Simulation summary

Task: estimate the PBEsol on HSE06 geometries result for an O interstitial defect adjacent to a substitutional Sc impurity at the Si site (O_i–Sc_Si) in 4H-silicon carbide (space group P6_3mc) (4H polytype, charge 0, spin 1/2, on the quasi-cubic site of Si, about Cs symmetry, nucleus: C with 1 O at 1.36 Å, 2 Si at 1.83 Å and 1 Sc at 2.42 Å, with the most spin).
Answer: carbon-13 contact hyperfine coupling 45.2 MHz, dipolar ¹³C hyperfine coupling constant T (A∥ = a_iso + 2T) 50.4 MHz and net spin within the atom's Voronoi cell 0.510 electrons

Task: estimate the r2SCAN+rVV10 result for the band of the C-C stretch of CH bonded to two C and Hf (mixed with the bend of CH bonded to two C and Hf; C-C stretch of CH3 bonded to C; the higher in wavenumber of 2 such; one mode per cell) at the reacting site after the step O-H* + Hf(MeCp)2Me(OMe) → O-Hf(MeCp)Me(OMe)* + MeCpH on hydroxylated α-cristobalite SiO2(101) (single silanols, 4.9 OH/nm²) (cell area 1.6 nm²) (remark: not checked against measurements; the product may have lower forms).
Answer: IR band intensity per simulation cell (electric field along the surface normal) 2.4 km/mol

Task: estimate the r2SCAN on HSE06 geometries result for Ga on Si's site next to Pt on Si's site in diamond cubic Si (space group Fd-3m) (charge 0, spin 1/2, about Cs symmetry).
Answer: N↑ − N↓ summed over all Ga atoms 0.01 electrons, N↑ − N↓ summed over all Pt atoms 0.20 electrons and N↑ − N↓ summed over all Si atoms 0.78 electrons

Task: estimate the DFT-PBEsol result for a single W adatom at a square-microfacet (A-type) step on the Rh(111) surface (remark: the adatom is metastable, as it's lower once it enters or rearranges the surface).
Answer: E_step − E_terrace (adatom at the lower step edge) -1.377 eV

Q: What does r2SCAN+rVV10 give for a surface Ta atom (bonded to 5 N, and to N of the adsorbate; 0.5 Å below the adsorbate-free surface's top heavy atom; one of 2 alike) beside intact adsorbed Ta(NMe2)5 on bare cubic TaN(100), distorted (coverage 0.65 per nm²) (remark: the thin slab distorts; the surface is metastable, as it has a lower form; partly dissociated, with a bond stretched by over 18%)?
A: The distance from Ta to its nearest bonded N neighbour is 2.22 Å, the length of the longest tantalum–nitrogen bond is 2.36 Å and the Ta(surface)-N(adsorbate) bond distance is 2.33 Å.

Task: estimate the rev-vdW-DF2 result for the band of the symmetric Ir-O stretch of O bonded to three Ir (one mode per cell) at the reacting site after the step RuO4 → RuO3* + O* on bare (111)-oriented Ir (cell area 1.0 nm²) (remark: the product may have lower forms).
Answer: avg. bond length (stretching bonds) 2.058 Å

Q: What does ωB97M-V/SMD//B3LYP-D4 give for the aqueous cleavage of the Si-O bond of SiF3-OSn(OH)3 (a cluster model of a silicate of Sn) by HF2⁻ (3 further explicit waters, etchant at 1 mol/L, associative path) (remark: this method missed its lab check; includes the metal's uptake of water; the metal may hold too few waters; forms with a further bridge, which can be much lower, were left out)?
A: The Gibbs free energy of the third intermediate (adduct) relative to the separated reactants at 25 °C is -71.6 kJ mol⁻¹, the ΔG of adduct intermediate IM4 with respect to the separate reactants at 25 °C is -70.7 kJ mol⁻¹, the Gibbs energy at 25 °C of the fifth transition state, in which the silicon–oxygen bond breaks, measured from the separate reactants is -43.3 kJ mol⁻¹ and the G_rel of the product complex (25 °C, reference: infinitely separated reactants) is -93.1 kJ mol⁻¹.

Task: estimate the HSE06 on r2SCAN+rVV10 geometries result for polar orthorhombic (Pca21) Hf0.5Zr0.5O2 with La on 3.12% of the cation sites and H on 1.56% of the anion sites (stress-free, one quasi-random Zr16Hf15LaO63H cell, uniform polarization reversal through the tetragonal structure) (remark: not checked against measurements).
Answer: ferroelectric switching barrier 59.7 meV per formula unit

Task: estimate the rev-vdW-DF2 with HSE06 band edges result for interstitial Pd in GaAl3P4 (space group P-43m) (an ordered alloy, with the pure elements as reservoirs) (remark: a lower state may be missing; not checked against measurements).
Answer: formation energy ΔE_f with the Fermi level at the center of the bandgap 0.86 eV and equilibrium charge state for a mid-gap Fermi level 0.00 e

Task: estimate the binary-encounter-Bethe (BEB) theory on G0W0 levels//ωB97X-D3(BJ) result for gaseous ReF4 (name: rhenium tetrafluoride) (remark: not checked against measurements).
Answer: Maxwellian-averaged ionization rate coefficient at an electron temperature of 2 eV 5.7e-17 m³/s, Maxwellian-averaged ionization rate coefficient at an electron temperature of 3 eV 6.9e-16 m³/s, Maxwellian-averaged ionization rate coefficient at an electron temperature of 5 eV 6.3e-15 m³/s and Maxwellian-averaged ionization rate coefficient at an electron temperature of 10 eV 4.4e-14 m³/s

Task: estimate the rev-vdW-DF2//r2SCAN+rVV10 result for the ligand transfer F* + AlCl(CH3)2 → Cl* + AlF(CH3)2, which hands Cl to a top Zn atom (originally bonded to 5 F; already with 1 Cl in place of as many F) on ZnF2(110) (1.65 nm² cell) (remark: r2SCAN+rVV10 missed its lab check on barriers; a higher saddle may lie on the way; a lower path may exist; other bonds change too; the product has a lower form).
Answer: E_a,overall (largest rise from any state to a later one, incl. desorption) 2.06 eV

Task: estimate the r2SCAN on r2SCAN+rVV10 geometries result for an O atom (bonded to H and C, and to In of the surface; donating an H bond to O) of intact adsorbed acetylacetone (enol) on bare bixbyite In2O3(111) (coverage 0.56 per nm²) (remark: at best metastable, as a reacted form is lower).
Answer: Bader effective charge of oxygen in the ground state -1.21 e, O Bader charge (core-hole state, incl. hole charge) -0.74 e and adsorbate Bader electron gain in the core-hole state (overstates charge transfer) 0.29

Q: What does r2SCAN+rVV10 give for the reaction Si-O + NH3 → Si-NH2 + H-O of one molecule with one Si-O bond in amorphous Si44O66 (SiOₓ, x = 1.5) (at one 1.64 Å bond picked for a low transition state, with the attacked Si bonded to 3 O and 1 Si, and the leaving O to 2 Si at an angle of 141° to the bond, before the molecule comes) (remark: the glass is a bond-switching model)?
A: The Bader charge on the attacked Si atom is 2.45 e and the net Bader charge on the departing O is -1.63 e.

Task: estimate the r2SCAN+rVV10 result for polar orthorhombic (Pca21) Hf0.5Zr0.5O2 with La on 12.5% of the cation sites and Mo on 6.25% of the cation sites (stress-free, one quasi-random Hf13Zr13La4Mo2O64 cell, single domain, axis 1 the long one and 3 along the polarization as counted from fluorite).
Answer: clamped-ion contribution to the piezoelectric constant e33 0.57 C/m², internal-strain term of e33 -2.48 C/m² and clamped-ion elastic stiffness constant c33 414 GPa

Task: estimate the PBE0-D3(BJ)//ωB97X-D3(BJ) result for ZrCl4 + SiHCl → Zr(SiHCl2)Cl3 (insertion, gas phase) (remark: the same calculation in ωB97M-V missed its lab check on transition metals' reaction enthalpies; the bond is only partly broken in the product).
Answer: molar reaction enthalpy Δ_rH at T = 298 K -108.0 kJ mol⁻¹

Task: estimate the hybrid DFT (HSE06) result for a substitutional In impurity at the Zr site (InZr) in ordered Hf0.5Zr0.5O2 (space group Cmmm) (remark: the host's gap may be too narrow; not checked against measurements).
Answer: (1+/1−) thermodynamic transition level above the valence band edge 0.52 eV and (1+/1−) thermodynamic transition level below the conduction band edge 4.84 eV

Q: What does hybrid DFT (HSE06) give for oxygen interstitial defect in a-Ga-Zn-O, Ga/Zn = 1/1 (at a site where it rests at charge 0 as a peroxide ion, with O bonded to Zn at 1.96 Å, Zn at 2.07 Å, and O bonded to Zn at 2.03 Å, Zn at 2.16 Å, Zn at 2.19 Å, Zn at 2.42 Å) (remark: a learned potential made the glass; not checked against measurements, and a related check on crystals missed; a single hole may be bound too weakly; one site in one model; may include the glass's own relaxation; a lower form of another sort isn't counted)?
A: The (0/1−) thermodynamic transition level below the conduction band edge is 1.07 eV, the (1−/2−) thermodynamic transition level below the conduction band edge is 2.12 eV, the (0/1−) thermodynamic transition level above the valence band edge is 1.70 eV and the (1−/2−) thermodynamic transition level above the valence band edge is 0.65 eV.

Task: estimate the LC-ωPBE-D3(BJ)/SMD//B3LYP-D4 result for acid hydrolysis of the Si-O bond in the SiH(CH3)2-OSiH3 cluster model of a silylated oxide or low-k film by H3O⁺ in aqueous solution (plus 3 explicit H2O, etchant conc. 1 M, proceeding associatively) (remark: this method missed its lab check; in ωB97M-V/SMD it lies below a neighboring minimum, so is no barrier from that side; probably too high, as the hydronium must stay beside the bond).
Answer: ΔG‡(TS1) relative to separated reactants (Si–O formation + 2 H transfers, 25 °C) 83.7 kJ mol⁻¹ and ΔG(isolated reactants → transition state 2) for cleavage of the Si–O bond at 25 °C 70.2 kJ mol⁻¹

Task: estimate the LC-ωPBE-D3(BJ)/SMD//B3LYP-D4 result for aqueous H2PO4⁻ scission of the Si-O bond of Si(OH)2-O within the cyclic cluster Si(OH)2O(SiH2O)3, a SiO2 model (plus 3 explicit H2O, etchant conc. 1 M, proceeding associatively) (remark: this method missed its lab check).
Answer: Gibbs free energy of the reactant complex relative to the separated reactants at 25 °C 6.3 kJ mol⁻¹, G(TS1) − G(separated reactants) for Si–O formation at 25 °C 41.4 kJ mol⁻¹, Gibbs free energy at 25 °C of adduct intermediate Int1 referenced to the infinitely separated reactants 33.9 kJ mol⁻¹, ΔG(separated reactants → TS2) at 25 °C (H transfer) 61.9 kJ mol⁻¹, G(INT2, adduct) − G(separated reactants) at 25 °C 62.8 kJ mol⁻¹ and G_rel of the product complex (25 °C, reference: infinitely separated reactants) 2.8 kJ mol⁻¹

Q: What does hybrid DFT (HSE06) give for Rh on Be's site in wurtzite BeO (space group P63mc) (remark: less sure for a partly filled d or f shell; a charge may not be stable; the carriers may be the host's own; the host's gap may be too narrow)?
A: The (3+/2+) thermodynamic transition level above the valence band edge is 0.16 eV and the (3+/2+) thermodynamic transition level below the conduction band edge is 9.41 eV.

Task: estimate the ωB97M-V/C-PCM//B3LYP-D4 result for the aqueous cleavage of the Ga-O bond of Ga(OH)2(H2O)-OGa(OH)2(H2O) (a cluster model of Ga2O3) by oxalic acid (3 further explicit waters, etchant at 1 mol/L, a path on which the metal first binds the new group) (remark: this method missed its lab check; includes the metal's uptake of water; the metal may hold too few waters; forms with a further bridge, which can be much lower, were left out).
Answer: Gibbs free energy of the reactant complex relative to the separated reactants at 25 °C -9.4 kJ mol⁻¹, G(TS1) − G(separated reactants) for Ga–O formation at 25 °C -26.2 kJ mol⁻¹, free energy of intermediate 1 (bond not yet cleaved, new ligand other than water bound to the metal) at 25 °C with respect to the separated reactants -65.0 kJ mol⁻¹ and G_rel of the product complex (25 °C, reference: infinitely separated reactants) -67.6 kJ mol⁻¹

Task: estimate the HSE06 on r2SCAN+rVV10 geometries result for zinc blende GaN with Zn on 8.33% of the cation sites and Sn on 8.33% of the cation sites (stress-free, one quasi-random Ga40Zn4Sn4N48 cell) (remark: not checked against measurements).
Answer: relative energy with respect to the wurtzite phase 4.3 meV per formula unit

Task: estimate the RPBE//rev-vdW-DF2 result for I loss from SiI3OCH3* to give SiI2OCH3* and I* on the Si-terminated (210) facet of HfSi (axis convention b < c < a) (remark: it probably has a faster way to split).
Answer: E_TS relative to the gas-phase reactant -1.15 eV

Task: estimate the DFT (r2SCAN) result for palladium silicide (Pd2Si) (space group P-62m) (Fe2P-type, (01-10)[0001] shear, other stress components relaxed) (remark: this method missed its lab check; in r2SCAN an instability sets in before the peak).
Answer: theoretical shear strength at the first true-stress peak 12.9 GPa and normalized ideal shear strength τ_max/G 0.125

Task: estimate the r2SCAN on HSE06 geometries result for an Al vacancy adjacent to a substitutional Ga impurity at the Al site (VAl–GaAl) in theta-alumina (charge -2, spin 1/2, on the Al site with 4 O at a mean 1.77 Å and the Al site with 4 O at a mean 1.77 Å, about C1 symmetry, nucleus: O with 2 Al at 1.89 to 1.90 Å, with the most spin).
Answer: ¹⁷O quadrupole coupling constant -14.8 MHz and net spin within the atom's Voronoi cell 0.859 electrons

Q: What does r2SCAN ΔSCF on r2SCAN+rVV10 geometries give for an N atom (bonded to 2 C and Sn, and to Ni of the surface; one of 2 alike) of intact adsorbed Sn(NMe2)4 on pristine (010) facet of Pnma NiSi (smallest lattice constant b) (coverage = 0.44/nm2) (remark: its lab check passed, but had no case like this; the thin slab distorts; the surface is metastable, as it has a lower form; at best metastable, as a reacted form is lower)?
A: The N 1s binding energy (referenced to the Fermi level, calibrated to one measured line) is 397.25 eV.

Q: What does DFT (r2SCAN) give for a substitutional Hf impurity at the Ta site (HfTa) in rock-salt tantalum carbide (remark: not checked against measurements)?
A: The Ω_rel is 2.3 Å^3, the slope of the defect formation energy versus biaxial strain in the (001) plane (tensile positive) is -79 meV/% and the strain derivative of the defect formation energy under uniaxial tension along [100] is -33 meV/%.

Q: What does HSE06 on r2SCAN geometries give for a Ga atom (bonded to 5 O; 4.00 Å from the defect) at interstitial H (charge +1; as a hydroxyl; nearest metals Ga at 2.4 Å, Ga at 2.4 Å, Ga at 2.8 Å, Ga at 3.0 Å and Ga at 3.1 Å) in amorphous Ga-Zn mixed oxide with a molar Ga-to-Zn ratio of 5:1 (remark: such values missed their lab check; a learned potential made the glass)?
A: The quadrupole interaction constant C_Q of the ⁷¹Ga nucleus is 6.2 MHz.

Q: What does optB88-vdW//rev-vdW-DF2 give for C2H5/Ru(0001) precovered with dmbd at a density of 1.3 nm⁻² (1.59 nm² cell, dmbd: 2,3-dimethylbutadiene) (remark: the same calculation in rev-vdW-DF2 missed its lab check on clean surfaces; the clean surface's cell may differ in width)?
A: The ΔΔE_ads vs. clean surface (positive = weaker binding) is 0.14 eV.

Q: What does DFT (LDA) give for polar orthorhombic (Pca21) HfO2 with Y on 3.12% of the cation sites and F on 1.56% of the anion sites (zero stress, single Hf31YO63F SQS, single domain, axis 1 ∥ long axis, axis 3 ∥ P (fluorite reference)) (remark: not checked against measurements)?
A: The elastic stiffness constant C44 is 95 GPa, the elastic stiffness constant C55 is 99 GPa and the elastic stiffness constant C66 is 140 GPa.

Q: What does rev-vdW-DF2 give for the splitting of CH2CCH* into CH2* and CHC* on the NiAl(100) surface with aluminum as the outermost layer (remark: not checked against measurements)?
A: The energy change of the surface reaction, each species adsorbed on its own is 0.27 eV.

Q: What does r2SCAN+rVV10 give for the reaction Si-O + CH3OH → Si-OCH3 + H-O of one molecule with one Si-O bond in HfSiO4 in the amorphous state (once the molecule has reacted with one 1.6 Å bond between the attacked Si (bonded to 4 O) and the leaving O (bonded to 2 Si, bond angle 130°), selected for its low transition state) (remark: a learned potential made the glass; the molecule splits at another bond first; the attacked bond doesn't fully break)?
A: The distance between the attacked Si and the leaving O is 1.87 Å, the r(Si_attacked–O_molecule) is 1.63 Å, the distance d(O–H) between the molecule's O and the H being transferred is 2.85 Å and the distance d(O–H) between the leaving and transferred atoms is 1.00 Å.